Calculated properties

Compound, Symmetry, Case, Method, Remark, ¹³⁹La Fermi contact hyperfine coupling [MHz], Anisotropic ¹³⁹La hyperfine coupling constant b (A∥ = a + 2b) [MHz]
hexagonal La2O3, P-3m1, "Mn on La's site, charge +1, spin 3/2, about Cs symmetry, nucleus: La with 7 O at 2.32 to 2.71 Å, 3.36 Å from the atom with the most spin, mean of 3 alike", PBEsol on HSE06 geometries, hardly checked against measurements for such a metal; this charge is never the stable one; the isotropic part lacks core polarization, 18.4, 1.86